Simulation summary

CdHgZn2S4 (I-42m), on the lattice of MgHgZn2S4 | DFT-PBEsol (remark: without LO-TO splitting) | highest zone-center phonon: 323 cm⁻¹
HfPdZn4 (P4/mmm) | N12 (remark: without LO-TO splitting) | highest zone-center phonon: 181 cm⁻¹
Ta2AgAl (I4/mmm) | DFT-HSE06 (remark: without LO-TO splitting) | highest zone-center phonon: 292 cm⁻¹
Co<sub>2</sub>FeSi (Fm-3m, No. 225) | DFT-HSE06 (remark: without LO-TO splitting) | highest zone-center phonon: 323 cm⁻¹
CdIn<sub>4</sub>P<sub>4</sub>Se (R3m, No. 160), +3.6% shear strain between [1-100] and [11-20] | DFT-PBEsol (remark: without LO-TO splitting) | highest zone-center phonon: 323 cm⁻¹
K2AsF5 (I4mm) | DFT-PBEsol (remark: without LO-TO splitting) | highest zone-center phonon: 612 cm⁻¹
BSiSbN<sub>4</sub> (R3, No. 146) | DFT-PBEsol (remark: without LO-TO splitting) | highest zone-center phonon: 1220 cm⁻¹
TiNb<sub>2</sub>N<sub>3</sub> (Cm, No. 8) | DFT-PBEsol (remark: without LO-TO splitting) | highest zone-center phonon: 623 cm⁻¹
Zr<sub>3</sub>Sc<sub>2</sub>Zn (P4/mmm, No. 123) | PET-OMat-S (machine-learned potential) (remark: without LO-TO splitting) | highest zone-center phonon: 183 cm⁻¹
MoSi2-type Ti<sub>2</sub>Pd (I4/mmm, No. 139), +1.5% biaxial strain in the (110) plane, other dimensions held | DFT-r2SCAN (remark: without LO-TO splitting) | highest zone-center phonon: 306 cm⁻¹
RhGeO<sub>4</sub> (Cmmm, No. 65), +1% uniaxial strain along [010] | DFT-PBEsol (remark: without LO-TO splitting) | highest zone-center phonon: 774 cm⁻¹
TeS (P1), -2% biaxial strain in the (001) plane | DFT-r2SCAN (remark: doubtful: it relaxed to a cell whose proportions differ from the given one's by over 8%; without LO-TO splitting) | highest zone-center phonon: 427 cm⁻¹